Computed values

Formula; Symmetry; System; Method; Remark; Result; measured
hexagonal hafnium diboride; #191; constrained to the AlB2 lattice; DFT-PBEsol; -; "electronic density of states near the Fermi level (within about 0.2 eV) 0.088 states/eV per atom; Voigt–Reuss–Hill shear modulus 360.6 GPa; modulus of elasticity (Hill average) 851.4 GPa; elastic stiffness coefficient c11 915.0 GPa; elastic stiffness coefficient c12 153.4 GPa; elastic stiffness coefficient c13 279.8 GPa"; "unstrained HfB2 (AlB2 type, P6/mmm): Young's modulus 500 GPa; unstrained HfB2 (P6/mmm): shear modulus 223 GPa (ceramic)"
orthorhombic manganese(III) oxide; #63; -; DFT-PBE; doubtful: it includes the strain energy of another functional's geometry; ΔE relative to Ia-3 198.4 meV per atom; -
trigonal titanium dichloride; #164; -; LDA+U; -; "electronic density of states near the Fermi level (within about 0.2 eV) 0.619 states/eV per atom; avg. Fermi velocity vF 2.828 10⁵ m/s; highest spin moment of any atom 0.000 μB"; -
ThCr2Si2-type As2BaRu2; #139; -; DFT (LDA); -; electronic density of states near the Fermi level (within about 0.2 eV) 0.334 states/eV per atom; -
cubic CoRu2; #225; -; optB88-vdW; doubtful: it includes the strain energy of another functional's geometry; E_form 0.7 eV atom⁻¹; -
chalcopyrite copper indium diselenide; #122; uniaxial ε_[001] = -3%, ε⊥ = 0; DFT (r2SCAN); doubtful: the gap is so narrow that the bands may be crossed or inverted; calculated direct band gap 0.067 eV; unstrained CuInSe2 (I-42d): band gap 1.04 eV (298 K)
monoclinic MgO8Zn7; #6; +0.8% [010] uniaxial strain; rigid-ion Morse (force field); -; "strain energy Es 0.231 meV per atom; axial stress under uniaxial loading (tensile positive) 0.790 GPa"; -
orthorhombic CdGeMnO4; #74; (001) biaxial strain, ε = +1.2%; DFT-PBEsol; -; cell volume per atom 12 A^3/atom; -